First-principles data

- Tl₂ZnGeS₄ (I4̄2m), lattice parameters set to Tl₂CdGeS₄ values: r2SCAN meta-GGA (remark: doubtful) average high-frequency dielectric constant 6.665, static refractive index n(0) averaged over directions 2.582
- ordered Mg₀.₅Zn₀.₅BeSe₁.₅S₀.₅ (Cm): r2SCAN+D3(BJ)-ATM average high-frequency dielectric constant 5.295, static refractive index n(0) averaged over directions 2.301
- CaIn2SnO6 (R3): r2SCAN+D3(BJ) average high-frequency dielectric constant 4.059, static refractive index n(0) averaged over directions 2.015, ne − no -0.047
- NaAgPtF6 (P312): DFT (PBEsol) average high-frequency dielectric constant 2.698, static refractive index n(0) averaged over directions 1.642, ne − no -0.195
- Be₃HgTe₄ (P4̄3m), (110) in-plane biaxial strain of +3%, no out-of-plane cell relaxation: DFT (PBEsol) (remark: doubtful) average high-frequency dielectric constant 9.307, static refractive index n(0) averaged over directions 3.051
- ordered ZnS₀.₂₅Se₀.₅Te₀.₂₅ (Amm2): DFT (PBEsol) (remark: doubtful) average high-frequency dielectric constant 7.719, lattice thermal conductivity (κxx + κyy + κzz)/3 at room temperature 10.16 W/mK, κl,avg (300 K, no isotope scattering) 10.53 W/mK, static refractive index n(0) averaged over directions 2.778
- SbTaO₄ (Pnc2): DFT (PBEsol) average high-frequency dielectric constant 6.410, static refractive index n(0) averaged over directions 2.532; vs measured: SbTaO4 (stibiotantalite, Pna21): refractive index 2.37 (at 589 nm, least principal value)
- MgS (R3m): EV93 average high-frequency dielectric constant 3.680, static refractive index n(0) averaged over directions 1.919, ne − no 0.013; vs measured: MgS (Fm-3m): refractive index 2.268 (at 589 nm, 298 K); MgS (rock salt, Fm-3m): electronic permittivity 5.1
- ordered BaAs₁.₂₅P₁.₇₅ (P1): DFT (PBEsol) (remark: doubtful) average high-frequency dielectric constant 11.90, static refractive index n(0) averaged over directions 3.450
- ordered Mg₀.₅Cd₀.₅Se (P4̄m2), -0.75% biaxial strain parallel to (100): r2SCAN+D4 average high-frequency dielectric constant 5.203, static refractive index n(0) averaged over directions 2.281
- Ti₄Pt₄In₂BiSb (I4̄), [110] axis strained uniaxially by +3%: r2SCAN meta-GGA (remark: doubtful) average high-frequency dielectric constant 20.57, static refractive index n(0) averaged over directions 4.536
- LaPdSb (F4̄3m): DFT (PBEsol) (remark: doubtful) average high-frequency dielectric constant 18.40, lattice thermal conductivity (κxx + κyy + κzz)/3 at room temperature 2.355 W/mK, κl,avg (300 K, no isotope scattering) 2.374 W/mK, static refractive index n(0) averaged over directions 4.289